{"formula": "4H-SiC", "sg": "P63mc", "case": "Er on Si's site, 4H polytype, quasi-cubic (k) Si site, charge -1", "xc": "PBEsol (partly with r2SCAN force constants) + T-matrix", "remark": "not checked against measurements; the defect's scattering is probably a little low; a charged defect's resonance can depend on the cell's size; from a small supercell, whose images affect the defect strongly", "lowest resonance frequency of phonon scattering from scattering phase shifts, sharp and broad resonances alike [THz]": 2.9}